Simulation summary

Formula	Symmetry	Case	Functional	Remark	Result
Ba2AlTaO6	P4/mmm	+3.6% shear strain between [100] and [001]	PBEsol	-	E$_{strain}$ 6.671 meV atom⁻¹; σ$_{shear}$ 4.648 GPa
Al4 Os1 Ru1	C2/m	+2.4% [010]/[100] shear strain	PET-MAD-S 1.6 (machine-learned potential)	-	E$_{strain}$ 3.871 meV atom⁻¹; σ$_{shear}$ 3.819 GPa
Co6 Ga1 N2 Pd1	P4/mmm	+1.5% [110]/[001] shear strain	MACE-MPA-0 (machine-learned potential)	-	E$_{strain}$ 0.448 meV atom⁻¹; σ$_{shear}$ 0.953 GPa
CoNi4Si10	R-3m	-3% uniaxial strain along [0001]	GFN1-xTB (tight binding)	-	E$_{strain}$ 3.900 meV atom⁻¹; uniaxial stress σ (positive in tension) -3.126 GPa
C15 TiCo$_{2}$	Fd-3m	-3% uniaxial deformation along [001]	optB88-vdW	doubtful: it includes the strain energy of another functional's geometry	E$_{strain}$ 11.89 meV atom⁻¹
Ga1 In3 N4	Pm	-1% equibiaxial strain in (001)	PBEsol+D3(BJ)	-	E$_{strain}$ 2.062 meV atom⁻¹; direction-averaged in-plane stress σ$_{ip}$ (positive for tension) -2.318 GPa
bismuthyl iodide	-	2D sheet, uniaxial Δa/a$_{0}$ = +1%, with a the shortest lattice vector	LDA	-	E$_{strain}$ 0.656 meV atom⁻¹; uniaxial stress (tension positive) 0.811 N/m
B2 TiZn	Pm-3m	+1.6% biaxial strain in the (001) plane	PET-MAD-S 1.6 (machine-learned potential)	-	E$_{strain}$ 1.070 meV atom⁻¹; direction-averaged in-plane stress σ$_{ip}$ (positive for tension) 0.795 GPa
In2 S1 Se1	Pm	-2% uniaxial deformation along [100]	MACE-MPA-0+D3(BJ) (machine-learned potential)	-	E$_{strain}$ 2.267 meV atom⁻¹; uniaxial stress σ (positive in tension) -1.255 GPa
O7 Sc1 Si2 Y1	C2	+1.8% [010]/[100] shear strain	PBEsol	-	E$_{strain}$ 0.732 meV atom⁻¹; σ$_{shear}$ 1.046 GPa
Pb2O3	Cmcm	+1% uniaxial strain along [100]	PBEsol	-	E$_{strain}$ 0.791 meV atom⁻¹; uniaxial stress σ (positive in tension) 1.889 GPa
mercury(I) bromide	I4/mmm	-0.8% uniaxial deformation along [100]	r2SCAN+D3(BJ)	-	E$_{strain}$ 0.011 meV atom⁻¹; uniaxial stress σ (positive in tension) -0.009 GPa